Q: What does r2SCAN give for CoCu5 (space group P4/mmm) (uniaxial strain ∥ [001]: +2.25%)?
A: The magnetic moment per atom is 0.31 Bohr magnetons per atom.

Q: What does optB88-vdW give for Ta2NbIrNi2 (space group I4mm) (remark: doubtful: it includes the strain energy of another functional's geometry)?
A: The formation energy referenced to the P4/mmm phases of Nb3IrNi2 and Ta3IrNi2 is -2.247 meV atom⁻¹.

Task: estimate the PET-OMAD-S (machine-learned potential) result for ScAlN2 (space group P2/m).
Answer: ΔE_f -1.64 eV atom⁻¹

Q: What does PBEsol give for WGe2 (space group I4/mmm) (uniaxial strain ∥ [100]: -0.75%) (remark: without LO-TO splitting)?
A: The maximum zone-center phonon frequency (no LO-TO splitting) is 269 cm^-1.

Task: estimate the HISS result for InAl3P4 (space group Pmm2).
Answer: atomic volume 21.4 Å³/atom

Task: estimate the rVV10 result for Nb2W2O11 (space group R-3m).
Answer: C33 39.80 GPa, C44 18.63 GPa and Voigt-Reuss-Hill Poisson ratio ν_VRH 0.300

Q: What does OFR2 give for LuInSe2 (space group R3m) (+0.5% biaxial strain parallel to (0001))?
A: The theoretical direct band gap is 1.706 eV.

Task: estimate the PET-OMat-S (machine-learned potential) result for Na3Ag3Sb2 (space group R-3m).
Answer: isotropic shear modulus μ (Hill approximation) 8.04 GPa, aggregate Young's modulus Y (VRH) 21.90 GPa, C11 47.85 GPa, C12 18.66 GPa, C13 16.73 GPa and C33 40.37 GPa

Q: What does r2SCAN give for Cu3Sn (space group Pm-3m)?
A: The average DOS within approximately ±0.4 eV of the Fermi level is 0.274 states/eV per atom and the highest Gamma-point phonon wavenumber of the calculated cell is 219.8 cm^-1.

Task: estimate the r2SCAN+D3(BJ) result for Hf2TiO6 (space group P-3m1) (remark: without LO-TO splitting).
Answer: maximum zone-center phonon frequency (no LO-TO splitting) 589 cm^-1

Q: What does r2SCAN give for Hf3ZrCN3 (space group Pm-3m)?
A: The cell length a is 4.569 Å, the density is 11.85 g cm⁻³, the avg. NN distance r_NN is 2.285 Å, the distance from hafnium to the closest atom in its first coordination shell is 2.285 Å and the longest Hf–neighbour distance in the first coordination sphere is 2.285 Å.

Task: estimate the AM05 result for HgZnS2 (space group R3m).
Answer: ΔE_f -0.41 eV atom⁻¹

Q: What does DD-r2SCANH give for CuGaCl4 (space group I-4) (-2% biaxial strain parallel to (001))?
A: The theoretical direct band gap is 5.513 eV.

Task: estimate the PBEsol result for LuWN3 (space group P21/m) (remark: without LO-TO splitting).
Answer: maximum zone-center phonon frequency (no LO-TO splitting) 941 cm^-1

Task: estimate the r2SCAN+SOC result for V2Si (space group I4/mcm).
Answer: atomic volume 13.1 Å³/atom

Q: What does rMS-RPBEl give for NbMo3 (space group Fm-3m)?
A: The average DOS within approximately ±0.2 eV of the Fermi level is 0.526 states/eV per atom and the average band velocity magnitude at E_F is 6.914 10⁵ m/s.